crystal  symmetry  case  functional  remark  result  experiment
Ta2Nb2WGe5  R-3m  -  PET-OMat-S (machine-learned potential)  without LO-TO splitting  top optical phonon 248 cm-1  -
Ca3PSb  Pmm2  -  PBE  -  lowest optical phonon at the zone centre (negative if imaginary) 62.44 cm⁻¹  -
FeSnGe  Ima2, No. 46  spins alternating (001) planes  LDA  -  net moment 0.00 μB/atom  -
Mo3WO12  Pm, No. 6  +1.2% biaxial strain in the (001) plane  B3LYP  -  calculated band gap 3.17 eV  -
rock-salt MgSe  Fm-3m  +2.4% biaxial strain in the (111) plane, other dimensions held  PBEsol  -  mean electronic relative permittivity 6.701; long-wavelength refractive index (mean over directions) 2.589; birefringence (extraordinary less ordinary index) -0.004  unstrained MgSe (halite type, Fm-3m): refractive index 2.48 (at 589 nm); unstrained MgSe (rock-salt, Fm-3m): electronic permittivity 5.95
NbTiSr2O6  P4/mmm, No. 123  -  PBEsol  -  lattice constant a 3.959 Å; lattice constant c 7.919 Å; density 5.512 g/cm³; mean distance to the nearest neighbour 2.121 Å; shortest distance from O to its first shell of neighbours 1.964 Å; longest distance from O to its first shell of neighbours 1.996 Å  -
alpha-lead dioxide  Pbcn, No. 60  -  HSE06  doubtful: the step to a band edge, which was taken from another method's bands, may not hold here  calculated band gap 0.00 eV  PbO2 (β, P42/mnm): optical gap 1.7 eV
GeSi3  R3m  +0.75% biaxial strain in the (0001) plane  PBEsol  -  lowest optical phonon at the zone centre (negative if imaginary) 89.96 cm⁻¹  -
Al2SeS  -  2D form  HSE06@PBE  -  calculated band gap 2.87 eV  -
Zn2SeTe  P3m1, No. 156  -  PBEsol  -  mean electron mass 0.09 m_e  -
Zn2HgCd3S6  P3m1, No. 156  -  PET-MAD-S 1.6 (machine-learned potential)  -  elastic constant C44 15.66 GPa; Poisson's ratio (Hill average) 0.366; longitudinal speed of sound in a polycrystal 4.137 km/s; transverse speed of sound in a polycrystal 1.902 km/s; elastic Debye temperature 222.7 K  -
Ni4SiPd3  Pm, No. 6  no spin  PBEsol  -  density of states within about 0.2 eV of the Fermi level 1.301 states/eV per atom; energy relative to the ferromagnetic start 0.61 meV per Ni atom  -
AlGaIn4N6  P3m1, No. 156  +1% uniaxial strain along [11-20]  PBE  -  mean electron mass 0.07 m_e  -
Al3VO6  R3, No. 146  -  LDA  doubtful: it includes the strain energy of another functional's geometry  energy of formation -3.09 eV/atom  -
RhPtAl2  P4/mmm  -  SevenNet-0 (machine-learned potential)  doubtful: it relaxed to a cell whose proportions differ from the given one's by over 8%; without LO-TO splitting  top optical phonon 394 cm-1  -
Pt2Ge  P63/mmc  -  PBE  -  density of states within about 0.2 eV of the Fermi level 0.534 states/eV per atom  -